First-principles data

Formula & Symmetry & System & Theory & Remark & Result \\
\hline
ordered Hf0.75Zr0.25O2 & Pmm2 & Cl at the O position (site 6 of 6), 1 out of 16 & PBE & - & ⟨d⟩ from the doped site to its 2 NNs 2.678 Å; change in cell volume per atom 7.206 % \\
Ba2YCu3O8 & P4/mmm & S substituting for O (site 1 of 3), 12.5% S & r2SCAN & - & ⟨d⟩ from the doped site to its 2 NNs 2.364 Å; change in cell volume per atom 6.867 % \\
cinnabar mercury(II) telluride & P3_121 & In at the Hg position, 1 out of 12 & PBE & doubtful & ⟨d⟩ from the doped site to its 2 NNs 2.883 Å \\
elemental sulfur & P3_121 & substitutional Bi dopant, 1 out of 27 & PBE & - & ⟨d⟩ from the doped site to its 2 NNs 2.565 Å; change in cell volume per atom 2.558 % \\
CsCu2I3 & Cmcm & Se at the I position (5-fold site), 1 out of 12 & PBE & - & ⟨d⟩ from the doped site to its 2 NNs 2.286 Å; change in cell volume per atom -1.181 % \\
cubic BaZrO3 & Pm-3m & As substituting for O, 4.17% As & PBE & - & ⟨d⟩ from the doped site to its 2 NNs 2.515 Å; change in cell volume per atom 4.157 % \\
K4ZnP2 & R-3m & Ga at the Zn position, (0001) biaxial strain ε∥ = +3% (ordered-cell indexing), 1 of 4 sublattice sites & PBEsol & doubtful: the k-mesh, or the interpolation on it, may be too coarse & ⟨d⟩ from the doped site to its 2 NNs 2.188 Å \\
TeSe5 & P1 & P at the Se position (site 3 of 5), 1 out of 25 & PBEsol & doubtful: the cells may differ in a second way, such as a distortion that only some of them made, so their differences needn't come from the stated change & ⟨d⟩ from the doped site to its 2 NNs 2.400 Å \\
ZnGeCSe & I2_12_12_1 & Ga at the Ge position, (100) biaxial strain ε∥ = +3% (ordered-cell indexing), 25% Ga & PBEsol & doubtful & ⟨d⟩ from the doped site to its 2 NNs 1.996 Å \\
Ag2O & P42/nnm & Mg substituting for Ag, under -0.8% of biaxial strain in the (001) plane, 1 in 16 & PBEsol & - & ⟨d⟩ from the doped site to its 2 NNs 1.896 Å; change in cell volume per atom -5.858 % \\
Sr2RuFeO6 & Fm-3m & N at the O position, x_N = 16.7% & PBE & not the ground state & ⟨d⟩ from the doped site to its 2 NNs 1.781 Å; change in cell volume per atom -1.962 % \\
silicon(IV) oxide & C2/c & N at the O position (site 3 of 3), x_N = 4.17% & PBEsol & - & ⟨d⟩ from the doped site to its 2 NNs 1.678 Å; change in cell volume per atom 3.363 % \\